| formula | functional | shortest As-C distance, centre to ligand [Å] | upper end of the range of central As to ligand C distances [Å] | partial charge on the central As from IAO population analysis [e] | net atomic charge of the central arsenic atom by Bader partitioning [e] |
|---|---|---|---|---|---|
| gaseous AsMe2(nPr) | PBE0-D3(BJ) | 1.964 | 1.970 | 0.54 | 0.89 |